Relaxed structures from a DFT study of interstitial Mo in GaAlSb2 (P-4m2)

They can include metastable forms and reference structures, such as a clean host or a free molecule. Learned potentials proposed many of the starting structures, and made any amorphous part.

A periodic cell (Al12Ga12MoSb24, charge +4), relaxed in r2SCAN+rVV10:
49
Lattice="-4.3383 -8.6766 -6.1288 4.3383 -8.6766 6.1288 -8.6766 4.3383 6.1288" pbc="T T T"
Mo -4.308 -8.659 -3.176
Al -6.522 -6.474 -3.118
Sb -2.185 -12.993 -1.587
Sb -2.198 -4.353 -1.582
Sb -6.469 -4.337 -1.557
Sb -6.464 -8.646 -1.477
Sb -2.196 -8.668 -1.433
Ga -8.641 -4.307 -0.053
Ga -4.316 -12.998 -0.03
Ga -4.327 -4.322 -0.024
Ga -8.753 -8.634 0.07
Ga -4.298 -8.673 0.17
Sb -4.325 -2.126 1.446
Sb 0.031 -15.082 1.459
Sb -4.335 -10.897 1.541
Sb 0.005 -6.489 1.527
Sb -8.638 -6.425 1.508
Sb -4.344 -6.441 1.53
Sb -8.622 -2.17 1.478
Sb -0.018 -2.231 1.468
Sb 0.014 -10.827 1.55
Al -10.801 -6.474 3.008
Al -2.171 -6.495 3.046
Al -10.784 -2.187 2.994
Al -6.468 -2.157 3.027
Al -2.23 -2.159 3.046
Al -6.51 -10.843 3.057
Al -2.165 -10.825 3.054
Al -6.497 -6.495 3.069
Sb -6.434 0.048 4.526
Sb -6.489 -13.003 4.609
Sb -6.428 -8.68 4.577
Sb -2.17 -8.66 4.575
Sb 2.169 -8.667 4.586
Sb -6.442 -4.31 4.56
Sb -2.128 -4.313 4.575
Ga -8.647 -8.447 5.931
Ga -8.644 -0.17 5.932
Ga -4.3 -8.651 6.134
Ga -0.009 -8.645 6.073
Ga -8.512 -4.326 6.14
Ga -4.296 -4.33 6.094
Sb -4.296 -6.479 7.613
Sb 0.024 -6.497 7.592
Sb -4.29 -2.172 7.609
Al -2.141 -6.452 9.144
Al -6.451 -2.164 9.14
Al -6.438 -6.499 9.153
Ga -4.332 -4.334 12.184

A periodic cell (Al12Ga12MoSb24, charge +4, atomic moments summing to 1.7 μB), relaxed in r2SCAN+rVV10:
49
Lattice="-4.3383 -8.6766 -6.1288 4.3383 -8.6766 6.1288 -8.6766 4.3383 6.1288" pbc="T T T"
Mo -4.36 -8.646 -3.173
Al -6.524 -6.457 -3.111
Sb -2.18 -13.001 -1.563
Sb -2.204 -4.315 -1.574
Sb -6.509 -8.651 -1.457
Sb -2.135 -8.658 -1.482
Sb -6.474 -4.328 -1.544
Ga -4.321 -13.002 -0.021
Ga -8.643 -4.302 -0.043
Ga -4.326 -4.305 -0.013
Ga -4.277 -8.654 0.109
Sb 0.014 -15.079 1.432
Sb 0.018 -2.252 1.439
Sb -4.32 -10.869 1.516
Sb 0.008 -6.521 1.532
Sb -8.64 -6.431 1.513
Sb -4.322 -6.449 1.514
Sb -8.647 -2.16 1.487
Sb -4.317 -2.12 1.475
Sb 0.012 -10.845 1.557
Al -6.492 -10.828 3.043
Al -10.826 -6.514 3.002
Al -6.482 -6.499 3.048
Al -10.793 -2.157 3.031
Al -6.482 -2.158 3.024
Al -2.168 -10.822 3.059
Al -2.164 -6.505 3.052
Al -2.2 -2.151 3.052
Sb -6.434 -4.32 4.545
Sb -6.466 0.041 4.53
Sb -6.47 -12.993 4.589
Sb -6.423 -8.67 4.567
Sb -2.167 -8.661 4.589
Sb 2.169 -8.656 4.592
Sb -2.12 -4.319 4.565
Ga -8.632 -8.46 5.932
Ga -8.672 -0.195 5.948
Ga -4.303 -8.649 6.132
Ga -0.007 -8.646 6.087
Ga -4.288 -4.33 6.078
Ga -8.484 -4.358 6.154
Ga -4.468 0.032 6.231
Sb -4.302 -6.472 7.609
Sb 0.01 -6.497 7.613
Sb -4.289 -2.187 7.616
Al -2.156 -6.458 9.146
Al -6.448 -2.156 9.149
Al -6.438 -6.477 9.155
Ga -4.311 -4.354 12.157

A periodic cell (Al12Ga12MoSb24, charge +2, atomic moments summing to 1.6 μB), relaxed in r2SCAN+rVV10:
49
Lattice="-4.3383 -8.6766 -6.1288 4.3383 -8.6766 6.1288 -8.6766 4.3383 6.1288" pbc="T T T"
Al -6.497 -6.579 -3.078
Al -2.224 -10.895 -3.024
Al -2.13 -6.428 -3.002
Sb -2.153 -8.648 -1.552
Sb -6.439 -4.368 -1.595
Sb -2.145 -13.047 -1.5
Sb -6.551 -8.692 -1.508
Sb -2.17 -4.279 -1.491
Ga -8.609 -4.393 -0.131
Ga -4.366 -8.72 -0.035
Ga -4.343 -4.378 0.026
Ga -0.039 -0.094 -0.027
Sb 0.062 -15.206 1.524
Sb -4.325 -10.878 1.488
Sb 0.006 -10.871 1.513
Sb -4.342 -6.56 1.495
Sb -8.723 -6.521 1.501
Sb -0.009 -6.543 1.517
Mo -10.862 -4.336 1.504
Sb -8.695 -2.227 1.471
Sb -4.358 -2.195 1.505
Sb -0.046 -2.238 1.559
Al -6.488 -10.813 3.033
Al -2.172 -10.844 3.036
Al -6.513 -6.487 3.041
Al -2.183 -6.537 3.055
Al -6.52 -2.226 3.062
Al -2.233 -2.179 3.11
Sb -6.516 -13.014 4.546
Sb -6.506 -8.666 4.558
Sb -2.16 -8.702 4.589
Sb 2.148 -8.671 4.599
Sb -6.471 -4.362 4.607
Sb -2.162 -4.373 4.587
Sb -6.531 -0.037 4.564
Ga -8.625 -8.683 6.106
Ga -4.348 -8.694 6.078
Ga -0.016 -8.697 6.137
Ga -8.623 -4.365 6.114
Ga -4.302 -4.38 6.133
Ga -0.005 -4.364 6.112
Ga -4.404 -0.055 6.112
Ga -8.65 -0.049 6.116
Sb -4.319 -6.551 7.643
Sb 0.022 -6.523 7.635
Sb -4.336 -2.207 7.65
Al -2.15 -6.552 9.18
Al -6.486 -6.494 9.169
Al -6.502 -2.166 9.176

A periodic cell (Al12Ga12MoSb24, charge +2, atomic moments summing to 3.2 μB), relaxed in r2SCAN+rVV10:
49
Lattice="-4.3383 -8.6766 -6.1288 4.3383 -8.6766 6.1288 -8.6766 4.3383 6.1288" pbc="T T T"
Al -6.494 -6.577 -3.069
Al -2.168 -10.935 -2.932
Al -2.132 -6.465 -2.95
Sb -6.436 -4.368 -1.582
Sb -2.156 -13.107 -1.463
Sb -6.53 -8.685 -1.49
Sb -2.161 -8.695 -1.462
Sb -2.155 -4.294 -1.474
Ga -8.634 -4.387 -0.166
Ga -4.37 -8.69 0.029
Ga -4.337 -4.365 0.036
Sb 0.058 -15.215 1.524
Sb -4.327 -10.872 1.499
Sb 0.014 -10.88 1.534
Sb -8.729 -6.531 1.501
Sb -4.354 -6.526 1.53
Sb -0.013 -6.514 1.535
Mo -10.826 -4.365 1.529
Sb -8.694 -2.218 1.476
Sb -4.334 -2.183 1.514
Sb 0.022 -2.156 1.537
Al -2.172 -10.852 3.043
Al -6.516 -10.827 2.983
Al -6.529 -6.484 3.056
Al -2.186 -6.526 3.07
Al -6.509 -2.234 3.057
Al -2.186 -2.153 3.097
Sb -6.518 -13.036 4.456
Sb -6.52 -8.689 4.533
Sb -6.542 -0.03 4.54
Sb -2.17 -8.706 4.588
Sb 2.122 -8.703 4.562
Sb -6.506 -4.36 4.613
Sb -2.153 -4.352 4.579
Ga -8.614 -8.68 6.117
Ga -4.371 -8.693 6.059
Ga -0.02 -8.703 6.129
Ga -4.317 -4.36 6.1
Ga -0.021 -4.364 6.134
Ga -8.634 -0.02 6.133
Ga -4.413 -0.048 6.084
Ga -8.635 -4.355 6.166
Sb -4.332 -6.544 7.599
Sb 0.035 -6.538 7.626
Sb -4.363 -2.197 7.619
Al -2.161 -6.572 9.115
Al -6.473 -6.534 9.16
Al -6.507 -2.187 9.17
Ga -4.374 -4.355 12.125

A periodic cell (Al12Ga12MoSb24), relaxed in r2SCAN+rVV10:
49
Lattice="-4.3383 -8.6766 -6.1288 4.3383 -8.6766 6.1288 -8.6766 4.3383 6.1288" pbc="T T T"
Ga -4.344 -8.672 -6.122
Al -2.181 -10.842 -3.052
Al -6.499 -6.527 -3.049
Sb -2.17 -13.001 -1.515
Sb -6.526 -8.677 -1.512
Sb -2.149 -8.656 -1.537
Sb -6.516 -4.346 -1.514
Sb -2.164 -4.343 -1.516
Ga -4.329 -13.018 0.018
Ga -4.339 -8.68 -0.019
Ga -4.332 -4.35 0.016
Ga -8.693 -4.347 -0.024
Sb 0.017 -15.144 1.543
Sb 0.01 -10.852 1.532
Sb -4.333 -10.837 1.518
Sb -8.711 -6.545 1.531
Sb -4.344 -6.522 1.522
Sb 0.007 -6.509 1.524
Mo -10.849 -4.337 1.476
Sb -4.337 -2.18 1.526
Sb -0.011 -2.187 1.542
Sb -8.679 -2.143 1.508
Al -6.503 -10.826 3.059
Al -2.172 -10.844 3.072
Al -6.525 -6.485 3.053
Al -2.167 -6.511 3.063
Al 2.177 -6.495 3.074
Al -10.827 -2.156 3.062
Al -6.516 -2.202 3.062
Al -2.176 -2.16 3.091
Sb -6.544 -13.024 4.531
Sb -6.514 -8.66 4.574
Sb -2.158 -8.676 4.605
Sb 2.175 -8.675 4.615
Sb -6.488 -4.346 4.612
Sb -2.155 -4.343 4.604
Sb -6.518 -0.026 4.578
Ga -8.657 -8.669 6.115
Ga -4.355 -8.67 6.095
Ga 0.002 -8.686 6.14
Ga -8.648 -4.344 6.137
Ga -4.314 -4.342 6.141
Ga -8.659 -0.002 6.126
Ga -4.377 -0.012 6.113
Sb -4.328 -6.521 7.643
Sb -4.338 -2.168 7.65
Sb 0.015 -6.521 7.655
Al -6.487 -6.515 9.201
Al -2.156 -6.543 9.185

A periodic cell (Al12Ga12MoSb24, charge -2), relaxed in r2SCAN+rVV10:
49
Lattice="-4.3383 -8.6766 -6.1288 4.3383 -8.6766 6.1288 -8.6766 4.3383 6.1288" pbc="T T T"
Al -6.399 -6.559 -3.116
Al -2.147 -7.104 -2.957
Al -2.217 -10.204 -2.916
Sb -2.138 -12.729 -1.609
Sb -2.096 -4.595 -1.631
Sb -6.436 -4.376 -1.561
Sb -6.463 -8.679 -1.517
Sb -2.183 -8.627 -0.823
Ga -8.633 -4.384 -0.148
Ga -4.27 -13.004 -0.038
Ga -4.225 -4.378 -0.041
Ga -4.512 -8.66 0.305
Ga 0.14 -8.64 0.358
Mo -10.848 -4.36 1.161
Sb 0.127 -15.168 1.509
Sb -8.85 -6.541 1.504
Sb -8.763 -2.201 1.456
Sb -4.307 -2.203 1.493
Sb 0.065 -2.171 1.504
Sb -4.399 -10.916 1.618
Sb 0.092 -10.928 1.632
Sb 0.048 -6.369 1.639
Sb -4.463 -6.412 1.659
Al -6.568 -2.227 2.971
Al -2.106 -2.147 3.039
Al -6.601 -10.864 3.053
Al -2.157 -10.85 3.072
Al -2.193 -6.483 3.085
Al -6.711 -6.434 3.078
Al 2.221 -6.337 3.137
Sb -6.538 -13.085 4.403
Sb -6.551 -8.663 4.531
Sb 2.186 -8.671 4.51
Sb -6.511 -0.036 4.486
Sb -2.147 -8.675 4.588
Sb -6.618 -4.305 4.647
Sb -2.163 -4.31 4.611
Ga 4.277 -8.687 6.048
Ga -4.371 0.026 6.044
Ga -8.689 -8.666 6.1
Ga -4.378 -8.731 6.052
Ga 0.049 -8.705 6.095
Ga -4.373 -4.337 6.096
Ga -8.653 0.022 6.072
Sb -4.338 -6.551 7.56
Sb 0.087 -6.537 7.597
Sb -4.383 -2.14 7.584
Al -2.138 -6.567 9.057
Al -6.404 -6.646 9.257

A periodic cell (Al12Ga12MoSb24, charge +6), relaxed in r2SCAN+rVV10 with forces of up to 0.14 eV/Å left:
49
Lattice="-4.3383 -8.6766 -6.1288 4.3383 -8.6766 6.1288 -8.6766 4.3383 6.1288" pbc="T T T"
Mo -4.358 -8.656 -3.129
Al -6.54 -6.42 -3.11
Sb -2.222 -13.016 -1.539
Sb -2.184 -8.656 -1.548
Sb -6.473 -8.61 -1.492
Sb -6.486 -4.315 -1.515
Sb -2.224 -4.292 -1.509
Ga -8.668 -4.312 -0.045
Ga -4.358 -4.293 0.021
Ga -4.312 -8.664 0.145
Sb 0.033 -15.145 1.463
Sb -4.336 -10.878 1.525
Sb -8.65 -6.443 1.492
Sb -4.36 -6.441 1.53
Sb -8.644 -2.168 1.474
Sb -0.041 -2.176 1.469
Sb -4.365 -2.107 1.499
Sb -0.023 -10.863 1.613
Sb -0.024 -6.475 1.584
Al -6.512 -10.82 3.049
Al -10.815 -6.545 3.017
Al -10.756 -2.088 3.042
Al -2.208 -10.807 3.091
Al -6.528 -6.554 3.074
Al -2.207 -6.497 3.078
Al -6.52 -2.175 3.055
Al -2.245 -2.182 3.071
Sb -6.477 0.047 4.514
Sb -6.473 -12.993 4.581
Sb -6.449 -8.703 4.619
Sb -2.19 -8.649 4.612
Sb 2.115 -8.646 4.603
Sb -6.489 -4.35 4.55
Sb -2.172 -4.318 4.609
Ga -8.671 -8.447 5.948
Ga -8.657 -0.197 5.95
Ga -4.318 -8.642 6.149
Ga -0.04 -8.642 6.107
Ga -4.341 -4.355 6.104
Ga -0.022 -4.32 6.118
Ga -8.433 -4.344 6.278
Ga -4.529 -0.001 6.252
Sb -4.323 -6.483 7.63
Sb 0 -6.487 7.607
Sb -4.297 -2.208 7.618
Al -2.164 -6.451 9.14
Al -6.447 -6.476 9.178
Al -6.456 -2.152 9.156
Ga -4.33 -4.333 12.093

A periodic cell (Al12Ga12MoSb24, charge +6, atomic moments summing to 1.9 μB), relaxed in r2SCAN+rVV10:
49
Lattice="-4.3383 -8.6766 -6.1288 4.3383 -8.6766 6.1288 -8.6766 4.3383 6.1288" pbc="T T T"
Al -6.502 -6.571 -3.072
Al -2.19 -10.948 -2.977
Al -2.131 -6.387 -2.991
Sb -6.43 -4.35 -1.586
Sb -6.553 -8.675 -1.477
Sb -2.166 -8.655 -1.543
Sb -2.164 -4.248 -1.453
Sb -2.157 -13.09 -1.439
Ga -8.594 -4.379 -0.125
Ga -4.381 -8.685 -0.04
Ga -4.356 -4.358 0.016
Sb 0.051 -15.185 1.533
Sb -4.324 -10.834 1.521
Sb -0.003 -10.831 1.541
Sb -8.721 -6.521 1.513
Sb -4.339 -6.536 1.521
Sb -0.028 -6.523 1.529
Mo -10.83 -4.334 1.531
Sb -8.672 -2.208 1.489
Sb -4.34 -2.18 1.522
Sb -0.005 -2.14 1.535
Al -6.491 -10.795 3.049
Al -2.181 -10.813 3.048
Al -6.516 -6.471 3.039
Al -2.189 -6.52 3.061
Al -6.496 -2.243 3.067
Al -2.203 -2.133 3.088
Sb -6.52 -13.015 4.579
Sb -2.175 -8.674 4.641
Sb 2.088 -8.656 4.597
Sb -6.492 -8.634 4.6
Sb -6.464 -4.367 4.649
Sb -2.152 -4.334 4.594
Sb -6.529 -0.059 4.592
Ga 4.254 -8.672 6.038
Ga -4.356 -8.65 6.106
Ga -0.033 -8.67 6.147
Ga -8.617 -8.643 6.114
Ga -8.632 -4.341 6.098
Ga -4.287 -4.343 6.119
Ga -0.034 -4.333 6.12
Ga -4.409 -0.051 6.106
Ga -8.642 -0.018 6.122
Sb -4.306 -6.495 7.677
Sb 0.024 -6.491 7.669
Sb -4.326 -2.19 7.679
Al -6.515 -2.163 9.145
Al -2.143 -6.566 9.192
Al -6.489 -6.486 9.154

A periodic cell (Al12Ga12MoSb24, charge -1, atomic moments summing to 0.7 μB), relaxed in r2SCAN+rVV10:
49
Lattice="-4.3383 -8.6766 -6.1288 4.3383 -8.6766 6.1288 -8.6766 4.3383 6.1288" pbc="T T T"
Al -2.182 -10.797 -3.03
Al -6.49 -6.532 -3.043
Sb -2.16 -12.983 -1.518
Sb -6.505 -8.677 -1.495
Sb -2.142 -8.666 -1.491
Sb -2.15 -4.376 -1.508
Sb -6.506 -4.347 -1.502
Ga -8.709 -4.344 -0.065
Ga -4.313 -13.026 0.025
Ga -4.316 -8.67 0.024
Ga -4.316 -4.343 0.029
Ga 0.009 -8.67 0.066
Mo -10.848 -4.343 1.415
Sb 0.024 -15.15 1.549
Sb -4.341 -10.849 1.526
Sb -8.729 -6.538 1.524
Sb 0.017 -6.478 1.549
Sb -4.337 -2.174 1.536
Sb -0.002 -2.172 1.548
Sb -8.7 -2.149 1.5
Sb 0.023 -10.867 1.554
Sb -4.362 -6.496 1.553
Al -6.525 -10.842 3.024
Al -2.173 -10.854 3.074
Al -6.556 -6.473 3.065
Al -2.168 -6.496 3.071
Al 2.184 -6.484 3.087
Al -10.83 -2.211 3.082
Al -6.539 -2.201 3.058
Al -2.162 -2.154 3.098
Sb -6.536 -13.028 4.478
Sb -6.524 -8.676 4.554
Sb -2.15 -8.675 4.595
Sb 2.199 -8.686 4.597
Sb -6.522 -4.336 4.63
Sb -2.146 -4.337 4.618
Sb -6.525 -0.01 4.558
Ga -8.658 -13.008 6.108
Ga -8.653 -8.673 6.127
Ga -4.36 -8.689 6.076
Ga 0.023 -8.694 6.129
Ga -4.328 -4.346 6.127
Ga -8.649 0.017 6.141
Ga -4.38 0.006 6.097
Sb -4.347 -6.535 7.614
Sb 0.025 -6.537 7.649
Sb -4.359 -2.163 7.621
Al -2.171 -6.537 9.14
Al -6.478 -6.546 9.215

A periodic cell (Al12Ga12MoSb24, charge +1, atomic moments summing to 0.8 μB), relaxed in r2SCAN+rVV10:
49
Lattice="-4.3383 -8.6766 -6.1288 4.3383 -8.6766 6.1288 -8.6766 4.3383 6.1288" pbc="T T T"
Al -6.502 -6.574 -3.082
Al -2.214 -10.88 -3.044
Sb -6.476 -4.376 -1.575
Sb -2.144 -13.038 -1.509
Sb -6.545 -8.699 -1.514
Sb -2.156 -8.668 -1.547
Sb -2.173 -4.353 -1.526
Ga -4.359 -8.721 -0.032
Ga -4.339 -4.377 0.004
Ga -8.622 -4.339 -0.05
Ga -0.062 -0.063 0.008
Sb 0.033 -15.186 1.512
Sb -4.332 -10.876 1.502
Sb 0.009 -10.854 1.514
Sb -4.341 -6.554 1.494
Sb -8.724 -6.523 1.502
Sb 0.003 -6.531 1.514
Mo -10.858 -4.357 1.466
Sb -8.657 -2.162 1.473
Sb -4.347 -2.199 1.502
Sb -0.032 -2.23 1.544
Al -2.17 -10.855 3.046
Al -6.52 -6.494 3.03
Al -2.174 -6.533 3.046
Al -6.488 -10.85 3.063
Al -10.8 -2.159 3.051
Al -6.506 -2.218 3.059
Al -2.211 -2.182 3.091
Sb -6.529 -13.046 4.583
Sb -6.506 -8.67 4.556
Sb -2.159 -8.696 4.584
Sb 2.152 -8.692 4.593
Sb -6.476 -4.365 4.597
Sb -2.162 -4.369 4.586
Sb -6.521 -0.042 4.579
Ga -8.626 -8.671 6.116
Ga -4.347 -8.666 6.074
Ga -0.011 -8.697 6.135
Ga -8.632 -4.352 6.113
Ga -4.309 -4.368 6.132
Ga 0.001 -4.362 6.114
Ga -8.667 -0.035 6.11
Ga -4.388 -0.041 6.126
Sb -4.328 -6.535 7.645
Sb 0.008 -6.526 7.638
Sb -4.326 -2.203 7.655
Al -2.159 -6.559 9.188
Al -6.492 -6.531 9.186
Al -6.497 -2.173 9.185

A periodic cell (Al12Ga12MoSb24, charge +3, atomic moments summing to 0.8 μB), relaxed in r2SCAN+rVV10 with forces of up to 0.30 eV/Å left:
49
Lattice="-4.3383 -8.6766 -6.1288 4.3383 -8.6766 6.1288 -8.6766 4.3383 6.1288" pbc="T T T"
Mo -4.297 -8.656 -3.156
Al -6.496 -6.478 -3.126
Sb -2.173 -12.982 -1.578
Sb -6.488 -4.354 -1.551
Sb -2.211 -4.358 -1.606
Sb -6.488 -8.669 -1.475
Sb -2.172 -8.643 -1.426
Ga -4.307 -13.014 -0.023
Ga -8.65 -4.302 -0.039
Ga -4.332 -4.321 -0.035
Ga -4.301 -8.678 0.142
Ga -8.759 -8.6 0.065
Sb -0.01 -15.06 1.43
Sb -4.324 -10.895 1.534
Sb 0.021 -10.834 1.548
Sb 0.012 -6.503 1.52
Sb -8.651 -6.417 1.535
Sb -4.336 -6.449 1.516
Sb 0.006 -2.256 1.452
Sb -8.639 -2.16 1.485
Sb -4.308 -2.137 1.458
Al -10.843 -6.47 3.003
Al -2.165 -6.508 3.043
Al -10.825 -2.201 2.976
Al -6.468 -2.15 3.022
Al -6.502 -10.841 3.054
Al -2.16 -10.842 3.059
Al -6.485 -6.484 3.057
Al -2.199 -2.156 3.056
Sb -6.46 0.045 4.537
Sb -6.497 -12.997 4.611
Sb -6.422 -8.665 4.561
Sb -2.163 -8.671 4.577
Sb 2.18 -8.662 4.591
Sb -6.425 -4.307 4.555
Sb -2.115 -4.328 4.565
Ga -8.631 -8.462 5.935
Ga -8.68 -0.168 5.937
Ga -4.3 -8.646 6.131
Ga -0.002 -8.648 6.084
Ga -8.51 -4.343 6.129
Ga -4.28 -4.314 6.09
Sb -4.298 -6.468 7.612
Sb 0.016 -6.504 7.617
Sb -4.287 -2.15 7.604
Al -6.447 -2.154 9.147
Al -6.44 -6.491 9.159
Al -2.152 -6.453 9.157
Ga -4.329 -4.339 12.216

A periodic cell (Al12Ga12MoSb24, charge +3, atomic moments summing to 2.4 μB), relaxed in r2SCAN+rVV10 with forces of up to 0.10 eV/Å left:
49
Lattice="-4.3383 -8.6766 -6.1288 4.3383 -8.6766 6.1288 -8.6766 4.3383 6.1288" pbc="T T T"
Mo -4.401 -8.669 -3.3
Al -6.482 -6.492 -3.103
Sb -2.182 -12.992 -1.571
Sb -2.216 -4.336 -1.605
Sb -2.189 -8.658 -1.468
Sb -6.465 -4.355 -1.529
Sb -6.463 -8.654 -1.401
Ga -4.303 -13.002 0.008
Ga -8.649 -4.311 -0.045
Ga -4.315 -4.324 -0.001
Ga -4.3 -8.672 0.172
Sb 0.009 -15.022 1.399
Sb 0.038 -2.298 1.401
Sb 0.017 -10.82 1.546
Sb 0.012 -6.512 1.534
Sb -8.65 -6.442 1.513
Sb -8.652 -2.166 1.485
Sb -4.293 -2.131 1.484
Sb -4.294 -10.886 1.57
Sb -4.296 -6.449 1.556
Al -6.492 -10.833 3.049
Al -10.838 -6.489 3.014
Al -6.483 -6.482 3.048
Al -10.823 -2.192 3.002
Al -6.478 -2.168 3.014
Al -2.139 -10.841 3.094
Al -2.142 -6.486 3.087
Al -2.166 -2.117 3.064
Sb -6.478 0.034 4.514
Sb -6.485 -13.001 4.589
Sb -6.427 -8.66 4.558
Sb -2.152 -8.664 4.6
Sb 2.174 -8.653 4.572
Sb -6.471 -4.314 4.56
Sb -2.103 -4.299 4.585
Ga -8.637 -8.438 5.928
Ga -8.688 -0.207 5.924
Ga -4.305 -8.652 6.129
Ga 0.01 -8.653 6.098
Ga -8.57 -4.332 6.135
Ga -4.302 -4.315 6.071
Ga -4.455 0.045 6.186
Sb -4.301 -6.467 7.597
Sb 0.035 -6.509 7.633
Sb -4.286 -2.168 7.606
Al -6.444 -6.479 9.144
Al -2.155 -6.458 9.139
Al -6.448 -2.143 9.142
Ga -4.33 -4.328 12.165

A periodic cell (Al12Ga12MoSb24, charge +5, atomic moments summing to 1 μB), relaxed in r2SCAN+rVV10:
49
Lattice="-4.3383 -8.6766 -6.1288 4.3383 -8.6766 6.1288 -8.6766 4.3383 6.1288" pbc="T T T"
Mo -4.343 -8.657 -3.185
Al -6.531 -6.455 -3.106
Sb -2.194 -13.003 -1.573
Sb -2.197 -4.315 -1.555
Sb -2.18 -8.662 -1.485
Sb -6.464 -8.637 -1.47
Sb -6.456 -4.322 -1.545
Ga -8.635 -4.311 -0.059
Ga -4.326 -13.003 -0.023
Ga -4.323 -4.317 -0.004
Ga -4.273 -8.672 0.165
Sb 0.044 -15.096 1.447
Sb -0.02 -2.219 1.448
Sb -4.328 -10.893 1.534
Sb -0.003 -6.491 1.542
Sb -8.644 -6.437 1.493
Sb -4.344 -6.449 1.532
Sb -8.626 -2.172 1.472
Sb -4.332 -2.116 1.456
Sb 0.004 -10.83 1.556
Al -6.503 -10.831 3.049
Al -10.803 -6.508 3.012
Al -6.479 -2.16 3.027
Al -10.762 -2.137 3.021
Al -2.17 -10.816 3.06
Al -6.506 -6.511 3.064
Al -2.178 -6.5 3.056
Al -2.236 -2.171 3.053
Sb -6.441 -4.318 4.545
Sb -6.441 0.049 4.513
Sb -6.463 -13 4.583
Sb -6.43 -8.682 4.584
Sb -2.171 -8.659 4.588
Sb 2.162 -8.656 4.582
Sb -2.135 -4.321 4.585
Ga -8.649 -8.439 5.926
Ga -8.638 -0.198 5.928
Ga -4.303 -8.651 6.133
Ga -0.008 -8.644 6.074
Ga -4.303 -4.341 6.096
Ga -8.459 -4.325 6.177
Ga -4.457 0.016 6.223
Sb -4.302 -6.484 7.613
Sb 0.025 -6.501 7.593
Sb -4.288 -2.191 7.614
Al -2.143 -6.453 9.13
Al -6.449 -2.158 9.138
Al -6.439 -6.483 9.15
Ga -4.31 -4.333 12.128

A periodic cell (Al12Ga12MoSb24, charge +1, atomic moments summing to 0.8 μB), relaxed in r2SCAN+rVV10 with forces of up to 0.20 eV/Å left:
49
Lattice="-4.3383 -8.6766 -6.1288 4.3383 -8.6766 6.1288 -8.6766 4.3383 6.1288" pbc="T T T"
Al -2.197 -10.912 -3.065
Al -2.181 -6.538 -3.054
Al -6.464 -6.519 -3.037
Sb -2.136 -13.054 -1.517
Sb -6.469 -8.701 -1.47
Sb -2.198 -8.713 -1.491
Sb -2.16 -4.381 -1.486
Sb -6.505 -4.343 -1.507
Mo -4.351 -10.89 -1.444
Ga -0.02 -8.719 0.049
Ga -8.674 -4.327 0.024
Ga -4.33 -4.233 0.021
Ga -8.674 -8.693 0.059
Ga -4.32 -8.461 0.085
Sb 0.006 -15.175 1.532
Sb -4.336 -10.709 1.505
Sb -8.687 -6.495 1.545
Sb -0.012 -6.536 1.536
Sb -0.03 -2.175 1.513
Sb 0.027 -10.865 1.571
Sb -4.347 -6.356 1.608
Sb -8.675 -2.172 1.553
Sb -4.355 -2.081 1.564
Al -2.159 -10.854 3.066
Al 2.193 -10.886 3.117
Al -6.509 -10.845 3.061
Al 2.13 -6.552 3.089
Al -6.541 -6.505 3.119
Al -2.143 -6.51 3.1
Al -6.523 -2.164 3.108
Al -2.175 -2.226 3.073
Sb -6.493 -13 4.617
Sb -6.496 -8.688 4.617
Sb -2.182 -8.684 4.622
Sb 2.171 -8.705 4.637
Sb -6.539 -4.335 4.639
Sb -2.264 -4.345 4.637
Sb -6.483 0.007 4.63
Ga -8.662 -12.982 6.143
Ga -0.004 -8.611 6.136
Ga -0.021 -4.375 6.136
Ga -8.647 -8.659 6.162
Ga -4.342 -8.682 6.162
Ga -4.408 -4.333 6.215
Ga -8.656 -0.042 6.154
Sb -4.338 -6.521 7.684
Sb 0.007 -6.469 7.705
Sb -4.368 -2.167 7.704
Al -2.181 -6.494 9.233

A periodic cell (Al12Ga12MoSb24, charge -1, atomic moments summing to 0.7 μB), relaxed in r2SCAN+rVV10 with forces of up to 0.11 eV/Å left:
49
Lattice="-4.3383 -8.6766 -6.1288 4.3383 -8.6766 6.1288 -8.6766 4.3383 6.1288" pbc="T T T"
Al -6.55 -6.576 -3.08
Al -2.175 -10.864 -3.043
Al -2.158 -6.522 -3.027
Sb -6.538 -4.386 -1.58
Sb -2.151 -13.045 -1.52
Sb -6.55 -8.705 -1.496
Sb -2.159 -8.703 -1.501
Sb -2.167 -4.373 -1.483
Ga -4.35 -8.714 -0.005
Ga 0.019 -8.715 0.029
Ga -12.99 -4.378 0.028
Ga -8.658 -4.357 0.01
Ga -4.395 -4.379 -0.041
Ga -8.666 -8.703 0.104
Ga -0.003 -4.364 0.071
Sb 0.003 -15.226 1.543
Sb -4.353 -10.91 1.475
Sb 0.03 -10.904 1.527
Sb -4.372 -6.537 1.496
Sb -4.416 -2.243 1.514
Sb -8.662 -6.505 1.569
Sb -0.014 -6.549 1.551
Sb -8.672 -2.214 1.556
Sb -0.039 -2.179 1.577
Al -2.176 -10.913 3.002
Al -2.205 -6.542 3.034
Al -6.472 -10.92 3.094
Al -6.494 -6.498 3.106
Al 2.164 -6.545 3.086
Al -2.25 -2.162 3.064
Al -6.525 -2.108 3.12
Sb -2.201 -8.735 4.469
Sb -6.49 -13.094 4.617
Sb -6.485 -8.717 4.6
Sb 2.175 -8.722 4.627
Sb -2.202 -4.369 4.551
Sb -6.495 -4.316 4.622
Sb -6.496 -0.012 4.709
Ga -0.031 -8.728 6.05
Ga -8.652 -8.726 6.143
Ga -4.334 -8.716 6.099
Ga -4.316 -4.373 6.143
Ga -0.037 -4.389 6.067
Mo -2.186 -8.721 7.497
Sb -0.033 -6.529 7.617
Sb -4.305 -6.517 7.685
Sb -4.314 -2.229 7.701
Al -6.481 -6.57 9.219
Al -2.149 -6.615 9.22
